formula & space group & theory & result \\
\hline
RaSr2Sb2 & P-3m1 & r²SCAN+rVV10 & splitting of the top two valence bands 0.10 eV \\
K5NbO5 & C2/c & r2SCAN & distance to the convex hull 0.0 meV atom⁻¹; atomisation energy per atom 4.34 eV atom⁻¹; density 3.00 g/cm^3 \\
Zr2Ni2Ga & P4/mbm & r2SCAN & bare plasma frequency ωpl 3.61 eV; Fermi velocity vF (rms) 3.76 ×10⁵ m/s; product of electrical resistivity ρ and carrier mean free path λ 15.3 ×10⁻¹⁶ Ω m²; smallest principal plasma frequency 2.50 eV; largest intraband plasma frequency 5.15 eV; resistivity × MFP along the best axis 8.20 ×10⁻¹⁶ Ω m² \\
double perovskite Ba2DyTaO6 & Fm-3m & r2SCAN & effective mass of electrons 0.65 mₑ \\
laitakarite (Bi4Se3) & - & r²SCAN+rVV10 & R(450 nm) 58 %; R(550 nm) 52 %; R(633 nm) 49 %; R(650 nm) 49 % \\
Fr2VOF4·H2O & C2/c & r²SCAN+U & avg. Bader vol. (Fr) 38.6 Å^3; avg. Bader vol. (V) 7.1 Å^3; avg. Bader vol. (O) 17.0 Å^3; avg. Bader vol. (H) 1.6 Å^3; avg. Bader vol. (F) 15.4 Å^3 \\
LaMnNiSi2 & I-4m2 & r2SCAN & bulk modulus 110 GPa \\
TiBiSb & Fmmm & r2SCAN & imaginary part of the dielectric constant due to interband transitions at 3 eV 28; imaginary part of the dielectric constant due to interband transitions at 5 eV 10 \\
C10H8Br2CdCl2N2 & P21/c & r²SCAN+rVV10 & carbon 2p occupation number per atom 2.8; occupied C 2p band center relative to the valence band maximum -5.22 eV; bromine 4p occupation number per atom 5.7; occupied Br 4p band center relative to the valence band maximum -1.17 eV; chlorine 3p occupation number per atom 5.0; occupied Cl 3p band center relative to the valence band maximum -3.24 eV \\
Ba2IrPt3Ge4 & P-4m2 & r2SCAN & total magnetic moment per atom 0.00 μ_B/atom \\
RuSe2 & C2/m & r²SCAN+rVV10 & minimum ruthenium–selenium bond distance d_min 2.35 Å \\
BaPtSb & I4_1md & r²SCAN+rVV10 & electronic density of states at the Fermi level N(EF) 0.49 per eV per atom \\
C14H12CdN6O2S2 & P2_1/c & HSE06 & computed direct band gap 3.51 eV; computed Eg^SOC 3.40 eV \\
Sc2PdCuGa4 & Amm2 & r2SCAN & imaginary part of the dielectric constant due to interband transitions at 0.5 eV 42; imaginary part of the dielectric constant due to interband transitions at 0.75 eV 30; imaginary part of the dielectric constant due to interband transitions at 1 eV 37; imaginary part of the dielectric constant due to interband transitions at 1.25 eV 32; imaginary part of the dielectric constant due to interband transitions at 1.5 eV 30; imaginary part of the dielectric constant due to interband transitions at 2 eV 24 \\
La5Sn2Te2 & Cmce & r²SCAN+rVV10 & shortest Sn–Sn distance 3.08 Å; minimum lanthanum–tin bond distance d_min 3.27 Å; minimum lanthanum–tellurium bond distance d_min 3.29 Å \\
Zr2Pd3Au4 & C2/m & r2SCAN & electronic density of states at the Fermi level N(EF) 0.34 per eV per atom \\